Crystal, Symmetry, Case, Functional, Remark, Result
CaPt2Au4 intermetallic, No. 139, [110] axis strained uniaxially by -2.4%, r2SCAN, -, average transverse strain 0.804 %
MnAg5Al intermetallic, No. 123, -, PBEsol, doubtful, average volume per atom 17 Å^3/atom
Ni9ZnIn2 intermetallic, No. 123, -, PBEsol, -, average volume per atom 12 Å^3/atom
NCl, Fm-3m, -, PET-OMat-S (machine-learned potential), doubtful: it includes the strain energy of another functional's geometry, total-energy difference E − E_P-1 2427 meV per atom